WC run on Ag1 Na1 O4 Sc2 (C2/m, monoclinic) finished: heat of formation = -2.68 eV atom⁻¹
SevenNet-l3i5 (machine-learned potential) run on Co2 Mo1 Ni1 Si8 (R3m, rhombohedral) finished: heat of formation = -0.40 eV atom⁻¹
DFT (PBE) run on HfSnO4 (R-3m) finished: heat of formation = -2.37 eV atom⁻¹
revPBE+D3(BJ) run on Cd1 S1 (P6_3/mmc, hexagonal) (remark: doubtful: it includes the strain energy of another functional's geometry) finished: heat of formation = -0.63 eV atom⁻¹ [expt.: Cd1 S1 (greenockite, P63mc): formation enthalpy = -161.9 kJ/mol (298.15 K)]
rev-vdW-DF2 run on CuO (Cmce) finished: heat of formation = -0.58 eV atom⁻¹ [expt.: CuO (monoclinic, C2/c): formation enthalpy = -157.3 kJ/mol]
DFT (PBEsol) run on Pt1 Zn1 Zr6 (Pm-3, cubic) finished: heat of formation = -0.36 eV atom⁻¹
DFT-LDA run on ScGeBi3Te7 (P3m1) (remark: doubtful: it includes the strain energy of another functional's geometry) finished: heat of formation = -0.37 eV atom⁻¹
DFT (PBE) run on Ge7 Ni16 Zr6 (Fm-3m, cubic) finished: heat of formation = -0.60 eV atom⁻¹
SevenNet-0 (machine-learned potential) run on Nb1 S10 Ta3 (Pmm2, orthorhombic) finished: heat of formation = -0.68 eV atom⁻¹
SCAN run on Co1 Si2 Ti1 Zr1 (I-4m2, tetragonal) (remark: doubtful: it includes the strain energy of another functional's geometry) finished: heat of formation = -0.61 eV atom⁻¹
DFT (PBEsol) run on As1 Br1 Cd1 Sr1 (Pmm2, orthorhombic) finished: heat of formation = -0.92 eV atom⁻¹
DFT (PBEsol) run on Ga1 In1 N2 (P3m1, trigonal) (remark: doubtful: it includes the strain energy of another functional's geometry) finished: heat of formation = -0.20 eV atom⁻¹
DFT-LDA run on B2NP (P3m1) finished: heat of formation = -0.48 eV atom⁻¹
PBE+D3(BJ) run on Hf1 S1 Se1 (P-3m1, trigonal) finished: heat of formation = -1.51 eV atom⁻¹
r2SCAN meta-GGA run on Sn5GeSi2 (Cm) finished: heat of formation = 0.11 eV atom⁻¹
MACE-MPA-0 (machine-learned potential) run on Ge1 Pd1 Si1 (P4/nmm, tetragonal) finished: heat of formation = 0.01 eV atom⁻¹
r²SCAN+SOC run on Hf3 N6 Ti2 Zr1 (P-1, triclinic) (remark: doubtful: it includes the strain energy of another functional's geometry) finished: heat of formation = -1.89 eV atom⁻¹
DFT (PBEsol) run on Fe1 O3 Sc1 (P4mm, tetragonal) (remark: not the ground state) finished: heat of formation = -2.12 eV atom⁻¹
DFT-LDA run on ScP2S4I (P4/mmm) (remark: doubtful: it includes the strain energy of another functional's geometry) finished: heat of formation = -0.63 eV atom⁻¹
r2SCAN meta-GGA run on F4 Li1 V1 (I4_1/a, tetragonal), spins ferromagnetic (remark: doubtful: it includes the strain energy of another functional's geometry) finished: heat of formation = -3.16 eV atom⁻¹
DFT (PBE) run on C2 Mg1 Y2 (P-6m2, hexagonal) finished: heat of formation = 0.16 eV atom⁻¹
PET-OMat-S (machine-learned potential) run on Mg1 Mn1 S1 Se1 (Pmm2, orthorhombic) (remark: not the ground state) finished: heat of formation = -0.91 eV atom⁻¹
rSCAN run on In1 O7 Sc1 Si2 (C2, monoclinic) (remark: doubtful: it includes the strain energy of another functional's geometry) finished: heat of formation = -3.01 eV atom⁻¹
MS2 run on Ca2 F6 K1 Rb1 (Fm-3m, cubic) (remark: doubtful: it includes the strain energy of another functional's geometry) finished: heat of formation = -3.37 eV atom⁻¹
r2SCAN meta-GGA run on C2 Ge2 Si3 Ta1 (P3m1, trigonal) (remark: doubtful: it includes the strain energy of another functional's geometry) finished: heat of formation = 0.25 eV atom⁻¹
DFT (PBEsol) run on Fe1 Mn1 Pd6 (P4/mmm, tetragonal) finished: heat of formation = -0.14 eV atom⁻¹
r2SCAN meta-GGA run on SnGeSe2 (P4/mmm) finished: heat of formation = -0.23 eV atom⁻¹
DFT-LDA run on KLaHf2O6 (I-42m) (remark: doubtful: it includes the strain energy of another functional's geometry) finished: heat of formation = -3.58 eV atom⁻¹
PET-OMAD-S (machine-learned potential) run on In1 Sc3 Se1 Te5, isolated sheet finished: heat of formation = -0.91 eV atom⁻¹
DFT (PBE) run on CdSiO3 (Cm) finished: heat of formation = -1.78 eV atom⁻¹ [expt.: CdSiO3 (phase not stated): formation enthalpy = -284.5 kcal/mol (298 K)]
PET-OMat-S (machine-learned potential) run on Zr2TiS6 (C2/m) (remark: doubtful: it includes the strain energy of another functional's geometry) finished: heat of formation = -1.44 eV atom⁻¹
PET-OMat-S (machine-learned potential) run on Ge1 Pt1 S1 Te1 (R3m, rhombohedral) finished: heat of formation = -0.06 eV atom⁻¹